Calculations on holes in Sr2Cu2S3 [C2/m] with HSE06 with spin–orbit coupling yield a Seebeck coefficient (1e+18 cm⁻³ doping, 300 K) of 498 uV/K, a Seebeck coefficient (1e+19 cm⁻³ doping, 300 K) of 306 uV/K, a Seebeck coefficient (1e+20 cm⁻³ doping, 300 K) of 160 uV/K and a Seebeck coefficient (1e+21 cm⁻³ doping, 300 K) of 82 uV/K. With HSE06 with spin–orbit coupling, we obtain for hole-type charge carriers in Cs1 H1 O4 Se1 [P2_1/c] (remark: The holes are so heavy that they may hop rather than move in bands, which the calculation assumes) a Seebeck coefficient (1e+18 cm⁻³ doping, 300 K) of 772 uV/K, a Seebeck coefficient (1e+19 cm⁻³ doping, 300 K) of 574 uV/K, a Seebeck coefficient (1e+20 cm⁻³ doping, 300 K) of 375 uV/K and a Seebeck coefficient (1e+21 cm⁻³ doping, 300 K) of 179 uV/K. With r2SCAN with spin–orbit coupling, we obtain for electrons in CdZnTe2 [R3m] a Seebeck coefficient (1e+18 cm⁻³ doping, 300 K) of -211 uV/K, a Seebeck coefficient (1e+19 cm⁻³ doping, 300 K) of -71 uV/K and a Seebeck coefficient (1e+20 cm⁻³ doping, 300 K) of -23 uV/K. Calculations on conduction electrons in half-Heusler MgCuBi with HSE06 with spin–orbit coupling yield a Seebeck coefficient (1e+18 cm⁻³ doping, 300 K) of -3 uV/K, a Seebeck coefficient (1e+19 cm⁻³ doping, 300 K) of -3 uV/K, a Seebeck coefficient (1e+20 cm⁻³ doping, 300 K) of -3 uV/K and a Seebeck coefficient (1e+21 cm⁻³ doping, 300 K) of -4 uV/K. With HSE06 with spin–orbit coupling, we obtain for holes in omeiite (OsAs2) [Pnnm] a Seebeck coefficient (1e+18 cm⁻³ doping, 300 K) of 613 uV/K, a Seebeck coefficient (1e+19 cm⁻³ doping, 300 K) of 415 uV/K, a Seebeck coefficient (1e+20 cm⁻³ doping, 300 K) of 227 uV/K and a Seebeck coefficient (1e+21 cm⁻³ doping, 300 K) of 80 uV/K. With HSE06 with spin–orbit coupling, we obtain for conduction electrons in ordered CuAlTe0.5S1.5 [C2] a Seebeck coefficient (1e+18 cm⁻³ doping, 300 K) of -328 uV/K, a Seebeck coefficient (1e+19 cm⁻³ doping, 300 K) of -148 uV/K and a Seebeck coefficient (1e+20 cm⁻³ doping, 300 K) of -46 uV/K. With HSE, we obtain for hole-type charge carriers in Bi2 Br1 Ho1 O4 [P4/mmm] a Seebeck coefficient (1e+18 cm⁻³ doping, 300 K) of 557 uV/K, a Seebeck coefficient (1e+19 cm⁻³ doping, 300 K) of 360 uV/K, a Seebeck coefficient (1e+20 cm⁻³ doping, 300 K) of 176 uV/K and a Seebeck coefficient (1e+21 cm⁻³ doping, 300 K) of 66 uV/K. With r2SCAN with spin–orbit coupling, we obtain for conduction electrons in N2 O6 Pd1 [P2_1/c] (remark: The electrons are so heavy that they may hop rather than move in bands, which the calculation assumes) a Seebeck coefficient (1e+18 cm⁻³ doping, 300 K) of -804 uV/K, a Seebeck coefficient (1e+19 cm⁻³ doping, 300 K) of -606 uV/K, a Seebeck coefficient (1e+20 cm⁻³ doping, 300 K) of -407 uV/K and a Seebeck coefficient (1e+21 cm⁻³ doping, 300 K) of -205 uV/K. Calculations on hole-type charge carriers in Cu1 Nb13 O33 [C2/m] with r2SCAN with spin–orbit coupling (remark: The undoped crystal's own electrons and holes change the coefficient by 10 μV/K or more up to 10¹⁹ per cm³ at 900 K, and the second set's often at heavier doping and lower temperature too. Those values, of which some even have their sign reversed, hang on the gap, and on giving electrons and holes the same relaxation time. r2SCAN usually makes a gap too narrow. HSE06 gives these bands a gap of 1.96 eV; The holes are so heavy that they may hop rather than move in bands, which the calculation assumes) yield a Seebeck coefficient (1e+18 cm⁻³ doping, 300 K) of 630 uV/K, a Seebeck coefficient (1e+19 cm⁻³ doping, 300 K) of 432 uV/K, a Seebeck coefficient (1e+20 cm⁻³ doping, 300 K) of 229 uV/K and a Seebeck coefficient (1e+21 cm⁻³ doping, 300 K) of 20 uV/K. Calculations on hole-type charge carriers in ordered Ga0.5Al0.5N [Pmc2_1] with r2SCAN with spin–orbit coupling yield a Seebeck coefficient (1e+18 cm⁻³ doping, 300 K) of 640 uV/K, a Seebeck coefficient (1e+19 cm⁻³ doping, 300 K) of 442 uV/K, a Seebeck coefficient (1e+20 cm⁻³ doping, 300 K) of 253 uV/K and a Seebeck coefficient (1e+21 cm⁻³ doping, 300 K) of 104 uV/K. With r2SCAN with spin–orbit coupling, we obtain for hole-type charge carriers in As1 Au1 Ba1 [P6_3/mmc] (remark: The undoped crystal's own electrons and holes change the coefficient by 10 μV/K or more up to 10²⁰ per cm³ at 300 K, up to 10²⁰ at 600 K and up to 10²⁰ at 900 K, and the second set's often at heavier doping and lower temperature too. Those values, of which some even have their sign reversed, hang on the overlap, and on giving electrons and holes the same relaxation time. r2SCAN can close a real gap) a Seebeck coefficient (1e+18 cm⁻³ doping, 300 K) of 15 uV/K, a Seebeck coefficient (1e+19 cm⁻³ doping, 300 K) of 17 uV/K, a Seebeck coefficient (1e+20 cm⁻³ doping, 300 K) of 14 uV/K and a Seebeck coefficient (1e+21 cm⁻³ doping, 300 K) of 23 uV/K. Calculations on hole-type charge carriers in B1 Co1 Mo1 [Pnma] with r2SCAN with spin–orbit coupling (remark: The undoped crystal's own electrons and holes change the coefficient by 10 μV/K or more up to 10²¹ per cm³ at 300 K, up to 10²¹ at 600 K and up to 10²¹ at 900 K, and the second set's often at heavier doping and lower temperature too. Those values hang on the overlap, and on giving electrons and holes the same relaxation time. r2SCAN can close a real gap. HSE06 gives these bands no gap) yield a Seebeck coefficient (1e+18 cm⁻³ doping, 300 K) of 7 uV/K, a Seebeck coefficient (1e+19 cm⁻³ doping, 300 K) of 7 uV/K, a Seebeck coefficient (1e+20 cm⁻³ doping, 300 K) of 8 uV/K and a Seebeck coefficient (1e+21 cm⁻³ doping, 300 K) of 19 uV/K.